Simulation summary

[r²SCAN] Y2GaAl [P4/mmm]: basal-plane ρλ = 20.74 10⁻¹⁶ Ω m², c-axis resistivity–mean free path product = 20.32 10⁻¹⁶ Ω m²